Simulation summary

With GGA-PBE, we obtain for a (11-20)-oriented Sn2GeSTe2 surface in P3m1 (8.4 Å thick layer) (remark: doubtful: it includes the strain energy of another functional's geometry) a surface energy of 0.15 J m-2.
With GGA-PBE, we obtain for a (100)-oriented t-ZrO2 surface (5.4 Å thick layer) a surface energy of 1.57 J m-2. In the lab, ZrO2 (tetragonal, P42/nmc) shows a mean surface energy of 0.9 J/m² (nanostructure, surface enthalpy, nanocrystalline samples, area from XRD crystallite size, oxide melt solution calorimetry).